Simulation summary

| Crystal | Case | Method | Remark | Ground-state QTAIM charge of Ru [e] | Q_Bader of Ru (final state, incl. core-hole charge) [e] |
|---|---|---|---|---|---|
| bare RuAl(110) | surface Ru atom (bonded to 6 Al and 4 Ru, and to 2 Cl of the adsorbate; 0.1 Å above the adsorbate-free surface's top heavy atom) beside reacted PCl3 (split into P (on Al and Ru) and 3 × Cl (on Al and Ru)), coverage 1.00 per nm² | r2SCAN on r2SCAN+rVV10 geometries | other products may be lower | -1.29 | -1.18 |
| adsorbate-free Ru(0001) | surface Ru atom (bonded to H and 9 Ru; level with the adsorbate-free surface's top heavy atom) beside intact adsorbed Hf(NEtMe)4, adsorbed at a surface density of 0.63 × 10¹⁴ per cm² | r2SCAN on r2SCAN+rVV10 geometries | - | -0.01 | -0.28 |